First-principles data

Fe₃Co₂ [I4/mmm] / r2SCAN meta-GGA / magnetisation: 2.50 T / spin polarisation at Fermi level: -21 %; vs lab value: Co0.4Fe0.6 (alloy): saturation magnetisation = 2.43 T (film, electrodeposited with boron reducer, annealed at 200 C)
La₄Ag [I4/mmm] / r2SCAN meta-GGA / magnetisation: 0.074 T / spin polarisation at Fermi level: 5 %
Sc₃AgC [R3̄c] / r2SCAN meta-GGA / magnetisation: 0.077 T / spin polarisation at Fermi level: 0.0 %
antiperovskite Fe₄N / r2SCAN meta-GGA / magnetisation: 2.33 T / spin polarisation at Fermi level: -60 %; vs lab value: saturation magnetisation = 1.759 T (γ', bulk)